Computed values

monoclinic Hf3S4Te2 (C2/m, no. 12), niobium incorporated on the hafnium sublattice (Nb_Hf) (5-fold site), 1 out of 9 by rVV10 → density of states within about 0.4 eV of the Fermi level 0.295 states/eV per atom
trigonal hafnium zirconium bismuth phosphide Hf3ZrBi2P2 (P3m1, no. 156), scandium incorporated on the zirconium sublattice (Sc_Zr), 1 out of 4 by r2SCAN+SOC → density of states within about 0.4 eV of the Fermi level 0.360 states/eV per atom
monoclinic niobium tin platinum sulfide NbSnPt2S8 (C2/m, no. 12), neutral sulfur vacancy defect (Vac_S) (site 3 of 4), simulation box of 24 atoms by r2SCAN+rVV10 → density of states within about 0.4 eV of the Fermi level 0.307 states/eV per atom
gamma-Nb4N3 (I4/mmm, no. 139), cerium incorporated on the niobium sublattice (Ce_Nb) (4-fold site), 5% Ce-doped by DFT-PBEsol → density of states within about 0.4 eV of the Fermi level 0.469 states/eV per atom